Q: What does HSE06+D3(BJ)//r²SCAN+rVV10 give for a cluster of 6 Ir atoms on a 1L h-BN sheet (unreacted with the surface) (remark: the same calculation in r2SCAN+rVV10 missed its lab check; the flat form isn't level)?
A: The energy of the heaped or upright form less the flat-lying form is -2.31 eV.

Task: estimate the r²SCAN+rVV10 result for a 5-atom Cu cluster on the bare, p(2×2)-reconstructed Si(100) surface with buckled dimers (unreacted with the surface) (remark: this method missed its lab check; an atom lies within the surface; rests on an intact structure that is metastable against reacting with the surface).
Answer: energy of the heaped or upright form less the flat-lying form 0.29 eV

Task: estimate the r²SCAN+rVV10 result for a 3-atom Al cluster on bare GaAs(110) (unreacted with the surface) (remark: this method missed its lab check; may include a change of the surface itself; an atom lies within the surface; the flat form isn't level).
Answer: energy of the heaped or upright form less the flat-lying form 0.77 eV

Q: What does DFT (PBEsol) give for a 3-atom W cluster on TiN(111), with a full layer of O in the places of the next N, and H on one O in three (unreacted with the surface) (remark: the same calculation in r2SCAN+rVV10 missed its lab check; rests on an intact structure that is metastable against reacting with the surface; the program warned about an electronic state; an idealized termination; the flat form isn't level)?
A: The energy of the heaped or upright form less the flat-lying form is 0.01 eV.